Calculated properties

compound & system & theory & result \\
\hline
SiO$_2$ (ATS topology) at T = 340 K and p = 6 bar & pure Cl$_2$ & our DFT code (r²SCAN-D4) & heat of adsorption 26.7 kJ/mol \\
ATO-type AlPO4 at 345 K and 1 bar & Xe alone & VASP (PBE-D3) & heat of adsorption 35.8 kJ/mol; barrier through the crystal 0.133 RT; log10 of the Henry constant in mmol/(g bar) 1.43 \\